According to harmonic transition-state theory on optB88-vdW//rev-vdW-DF2, the reaction Mo((CH3)3CN)2(CH3NCH2)(N(CH3)2)* → Mo((CH3)3CN)2(N(CH3)2)* + CH3NCH2* on Mo(111) (remark: the same calculation in rev-vdW-DF2 missed its lab check on barriers; the barrier may be too low, as DFT didn't follow the whole path) has a log10 k$_{fwd}$ (s⁻¹) at 200 °C of 10.7, a log10 k$_{fwd}$ (s⁻¹) at 300 °C of 11.0, a log10 k$_{fwd}$ (s⁻¹) at 400 °C of 11.2 and a log10 of the site-normalized backward rate constant in s⁻¹ at unit coverages, 300 °C of -1.8.
At the harmonic transition-state theory on r2SCAN+rVV10//rev-vdW-DF2 level, the reaction Ru(EtCp)(dmpd)* → Ru(EtCp)* + dmpd* on Ru(0001) precovered with 7.5 O per nm² (1.59 nm² cell, dmpd: 2,4-dimethylpentadienyl) (remark: the same calculation in rev-vdW-DF2 missed its lab check on clean surfaces' barriers; the path may rise further; only an estimate, as no saddle converged; may be too fast, as any rise to the separated fragments isn't counted) shows a log10 k$_{fwd}$ (s⁻¹) at 200 °C of -11.0, a log10 k$_{fwd}$ (s⁻¹) at 300 °C of -6.6, a log10 k$_{fwd}$ (s⁻¹) at 400 °C of -3.4 and a log10 of the probability of reaction per impinging gas molecule at 300 °C, provided the layer does not block it of -9.7.